First-principles data

r²SCAN run on Ti2N (space group P42/mnm), interstitial Mn (remark: not checked against measurements) finished: heat of solution of Mn from bulk manganese = 4.22 eV
scalar-relativistic MP2 run on Ge–Rb pair (neutral atoms, isolated), lowest state identified, spin-unrestricted SCF (remark: unlike r2SCAN's) finished: net unpaired electron count at an internuclear distance of 0.5 Å = 1, net unpaired electron count at an internuclear distance of 0.7 Å = 1
HISS run on interstitial O in amorphous In-Ga-Zn oxide (In:Ga:Zn = 1:3:2), at a site where it rests at charge 0 as a peroxide ion, with O bonded to Ga at 1.87 Å, Zn at 2.07 Å, and O bonded to In at 2.19 Å, In at 2.25 Å, Fermi level at the conduction band minimum, against ½O2 (remark: a learned potential made the glass; not checked against measurements, and a related check on crystals missed; a single hole may be bound too weakly; one site in one model) finished: E^f (q = -1) = 0.08 eV
CCSD(T)//ωB97X-D3(BJ) run on gas-phase dissociative electron attachment e⁻ + Te(NHMe)2 → Te(NHMe)⁻ + NHMe (remark: not checked against measurements) finished: thermochemical reaction threshold ΔE(0 K) = 0.48 eV
r2SCAN+rVV10 run on a-Si:H with 10 at.% H (H12Si108 model), one H2O molecule, at one cell's bottleneck, in a ring of 16 Si atoms, centred 1.42 Å from the nearest atom of the undisturbed glass, closest contact H to H 1.39 Å, at the transition state (remark: a learned potential made the glass; for the intact gas, which may also react with the glass; one of the path's saddles is unconfirmed, so the barrier may be too low) finished: guest harm. vib. freq. (highest, glass fixed) = 3600 1/cm, 2nd largest harmonic wavenumber of the guest species with the host immobilized = 3520 1/cm, guest harm. vib. freq. (3rd highest, glass fixed) = 1540 1/cm, ω_harm of the guest (4th highest mode, fixed host) = 470 1/cm, ω_harm of the guest (5th highest mode, fixed host) = 370 1/cm, ω_harm of the guest (6th highest mode, fixed host) = 340 1/cm
transition-state theory on ωB97M-V//r2SCAN+rVV10 run on β-Si3N4(0001) with 6.0 OH and 6.0 NH per nm², reaction O-H* + HfCp(NMe2)3 → O-Hf(C5H5)(NMe2)2* + HNMe2 (HfCp(NMe2)3 = (cyclopentadienyl)tris(dimethylamido)hafnium), 1.50 nm² cell, gas at 10 Pa (remark: r2SCAN+rVV10 missed its lab check on sticking probabilities; an upper limit; no saddle was found; the slab has a lower form) finished: log₁₀ of the net reaction rate per surface site (s⁻¹) at 150 °C, side reactions ignored = 4.1, log₁₀ of the net reaction rate per surface site (s⁻¹) at 250 °C, side reactions ignored = 4.1, log₁₀ of the net reaction rate per surface site (s⁻¹) at 350 °C, side reactions ignored = 4.0, log₁₀ of the net reaction rate per surface site (s⁻¹) at 450 °C, side reactions ignored = 4.0
PW6B95-D3(BJ)//ωB97X-D3(BJ) run on gas-phase ligand exchange Ti(N(CH3)2)4 + SiH2Cl2 → Ti(N(CH3)2)3Cl + SiH2ClN(CH3)2 (remark: not checked against measurements) finished: enthalpy barrier at 298 K with respect to the free reactants on the singlet potential energy surface = -10.8 kJ mol⁻¹
HSE06 ΔSCF on r2SCAN+rVV10 geometries run on (001)-oriented anatase TiO2 after surface hydroxylation (4.7 × 10¹⁴ terminal OH groups/cm²), O atom (in C6H15O3Ti; bonded to C and Ti, and to Ti of the surface) of the adsorbed product of the step O-Ti(OiPr)3* + H2O → O-Ti(OH)(OiPr)2* + iPrOH (earlier: Ti(OiPr)4 binds at O-H and loses OiPr as iPrOH), coverage = 0.78/nm2 (remark: not checked against measurements; the real surface's full reconstruction is left out; the product may have lower forms) finished: core-level O 1s binding-energy shift (relative to O bonded to C and Ti in gaseous Ti(OiPr)4) = 0.28 eV